Computed values

| Formula | Symmetry | System | Theory | Result | observed |
|---|---|---|---|---|---|
| PmTa25C26 | R-3 | - | r2SCAN | density 14.07 g/cm^3; electronic DOS g(EF) 0.308 per eV per atom | - |
| ZnBeGe2N4 | I-4 | - | r2SCAN+rVV10 | density 5.63 g/cm^3; energy relative to competing phases 37 meV per atom; energy of cohesion 4.68 eV/atom | - |
| Cs2NaGdH4F2 | Imm2 | - | r2SCAN+rVV10 | density 4.25 g/cm^3; energy relative to competing phases 74 meV per atom; energy of cohesion 3.26 eV/atom | - |
| V5S8 | C2/m | - | r2SCAN | density 3.41 g/cm^3; energy relative to competing phases 34 meV per atom; energy of cohesion 4.78 eV/atom; electronic DOS g(EF) 0.24 per eV per atom | density 3.9 g/cm³ (single crystal, F2/m setting, measured density) |
| trigonal sodium yttrium zirconium nitride Na2Y2Zr2N5 | P-3m1, No. 164 | - | r2SCAN+rVV10 | density 4.74 g/cm^3; energy relative to competing phases 28 meV per atom; energy of cohesion 5.88 eV/atom; electronic DOS g(EF) 0.12 per eV per atom | - |
| triclinic Mo6LaLiSe6S2 | P1, No. 1 | - | r2SCAN+rVV10 | density 6.62 g/cm^3; energy relative to competing phases 20 meV per atom; energy of cohesion 5.01 eV/atom | - |
| monoclinic ordered CuAlSe0.5S1.5 | C2, No. 5 | - | r2SCAN | density 3.88 g/cm^3; energy relative to competing phases 5 meV per atom; energy of cohesion 4.21 eV/atom | - |
| tetragonal strontium nitride Sr3N8 | P4/mmm, No. 123 | - | r2SCAN+rVV10 | density 3.44 g/cm^3; energy relative to competing phases 73 meV per atom; energy of cohesion 4.55 eV/atom | - |
| rhombohedral scandium indium aluminum oxide ScInAl2O6 | R3, No. 146 | - | r2SCAN | density 5.16 g/cm^3; energy relative to competing phases 61 meV per atom; energy of cohesion 6.09 eV/atom | - |
| orthorhombic AlInSiS4 | I222, No. 23 | - | PBEsol | density 2.91 g/cm^3; energy relative to competing phases 7 meV per atom | - |
| LiSc6RhBr12 | R-3 | - | r2SCAN+rVV10 | density 4.24 g/cm^3; energy relative to competing phases -4 meV per atom; energy of cohesion 4.27 eV/atom | - |
| orthorhombic zirconium oxide ZrO2 | Pbcn, No. 60 | - | r2SCAN | density 5.48 g/cm^3; energy relative to competing phases 41 meV per atom; energy of cohesion 7.49 eV/atom | ZrO2 (phase not stated): density 5.8 g/cm³ (engineering ceramic), cohesive energy 7.7 eV per atom (heat of atomization, solid oxide) |
| Cs2NiTe3 | P21/m | - | r2SCAN+rVV10 | density 5.08 g/cm^3; energy relative to competing phases 26 meV per atom; energy of cohesion 3.11 eV/atom | - |
| orthorhombic Pb3Se2S | Pmmn, No. 59 | - | r2SCAN+rVV10 | density 8.01 g/cm^3; energy relative to competing phases 5 meV per atom; energy of cohesion 3.63 eV/atom | - |
| orthorhombic Sr2CO4 | Pnma, No. 62 | - | r2SCAN | density 4.96 g/cm^3; energy relative to competing phases 58 meV per atom; energy of cohesion 5.76 eV/atom | - |
| trigonal Zr3Na2O2N2 | P-3m1, No. 164 | - | r2SCAN+rVV10 | density 4.97 g/cm^3; energy relative to competing phases 78 meV per atom; energy of cohesion 6.05 eV/atom; electronic DOS g(EF) 0.30 per eV per atom | - |
| Sc5Ge2S3 | C2/m | - | r2SCAN | density 4.06 g/cm^3; energy relative to competing phases -6 meV per atom; energy of cohesion 5.36 eV/atom; electronic DOS g(EF) 0.21 per eV per atom | - |
| AuNb2S4 | R-3m | - | r2SCAN+rVV10 | density 6.42 g/cm^3; energy relative to competing phases -4 meV per atom; energy of cohesion 5.32 eV/atom; electronic DOS g(EF) 0.46 per eV per atom | - |
| monoclinic cesium magnesium zinc arsenide Cs3Mg2ZnAs3 | C2/m, No. 12 | - | r2SCAN+rVV10 | density 4.66 g/cm^3; energy relative to competing phases 8 meV per atom; energy of cohesion 2.62 eV/atom | - |
| orthorhombic Zr-In compound Zr3In | Pmma, No. 51 | - | r2SCAN | density 7.20 g/cm^3; energy relative to competing phases 34 meV per atom; energy of cohesion 5.13 eV/atom; electronic DOS g(EF) 0.87 per eV per atom | - |
| triclinic ordered In1.0625Al0.9375O3 | P-1, No. 2 | - | r2SCAN | density 6.51 g/cm^3; energy of cohesion 5.36 eV/atom | - |
| tetragonal AlCu2BS4 | I-4, No. 82 | - | r2SCAN | density 3.77 g/cm^3; energy relative to competing phases 12 meV per atom; energy of cohesion 4.37 eV/atom | - |
| cubic Hg3Te2Cl2 | I213, No. 199 | - | r2SCAN+rVV10 | density 7.63 g/cm^3; energy relative to competing phases -58 meV per atom; energy of cohesion 1.96 eV/atom | density 7.12 g/cm³ (powder) |
| orthorhombic Cu3PSe2S2 | Pmn21, No. 31 | - | r2SCAN | density 4.92 g/cm^3; energy relative to competing phases -3 meV per atom; energy of cohesion 3.55 eV/atom | - |
| cubic Li-Co-Al compound LiCo3Al4 | Im-3m, No. 229 | - | r2SCAN | density 5.13 g/cm^3; energy relative to competing phases 59 meV per atom; energy of cohesion 4.16 eV/atom; electronic DOS g(EF) 0.34 per eV per atom | - |
| rhombohedral Zr6C3Bi2H4 | R-3m, No. 166 | - | r2SCAN | density 7.48 g/cm^3; energy relative to competing phases 0 meV per atom; energy of cohesion 5.55 eV/atom; electronic DOS g(EF) 0.22 per eV per atom | - |
| TiAs | Fm-3m | - | r2SCAN | density 5.87 g/cm^3; energy of cohesion 4.74 eV/atom; electronic DOS g(EF) 0.623 per eV per atom | - |
| monoclinic scandium aluminum nitride Sc9Al4N6 | C2/m, No. 12 | - | r2SCAN | density 3.68 g/cm^3; energy relative to competing phases 72 meV per atom; energy of cohesion 5.68 eV/atom; electronic DOS g(EF) 0.33 per eV per atom | - |
| monoclinic Sb4O4F | Cm, No. 8 | non-spin-polarized | r2SCAN+rVV10 | density 5.50 g/cm^3; energy of cohesion 3.88 eV/atom | - |
| tetragonal Na-Ta-Pd compound NaTaPd6 | P4/mmm, No. 123 | - | r2SCAN | density 11.32 g/cm^3; energy of cohesion 4.55 eV/atom; electronic DOS g(EF) 0.597 per eV per atom | - |
| rhombohedral zirconium lead carbide Zr8Pb3C7 | R-3m, No. 166 | - | r2SCAN | density 8.02 g/cm^3; energy relative to competing phases 23 meV per atom; energy of cohesion 6.79 eV/atom; electronic DOS g(EF) 0.28 per eV per atom | - |
| orthorhombic Sr-Ni-In compound SrNiIn4 | Cmcm, No. 63 | - | r2SCAN | density 7.13 g/cm^3; energy relative to competing phases 16 meV per atom; energy of cohesion 3.07 eV/atom; electronic DOS g(EF) 0.37 per eV per atom | - |